First-principles data

Q: What does HSE06 hybrid DFT give for a (102)-oriented zinc titanium nitride surface [I4̄2d, no. 122] (ZnTiN₂-terminated, with ZnTiN₂ beneath, from the bulk band edges)?
A: The ionization potential (IP) is 5.24 eV.

Task: estimate the HSE06 hybrid DFT result for a (101̄0)-oriented hexagonal molybdenum disilicide surface (terminated by half a plane of Mo, with 2 Si beneath, from the bulk band edges).
Answer: ionization potential (IP) 3.78 eV